DFT results

We ran hybrid DFT (HSE06) on the (110) surface of VO2 (space group Cmcm) (14.0 Å film) and found that its magnetization M is 0.3 μB per atom.

When a neutral vacant Ga site (Va<sub>Ga</sub>) (site 3 of 6) in indium gallium antimonide InGa<sub>6</sub>Sb<sub>7</sub> (space group P1, no. 1) (28-atom supercell, elemental reference states) is calculated with SOGGA (remark: doubtful: it includes the strain energy of another functional's geometry), the defect formation energy is 2.1 eV.